r²SCAN predicts that diffusion of the pair of substitutional Al and a vacancy on Si sites along the Σ5 (310)[001] symmetric tilt grain boundary in fluorite CoSi2 (remark: not checked against measurements) has a defect formation energy at the boundary minus that of the same defect in bulk CoSi₂ of -2.05 eV.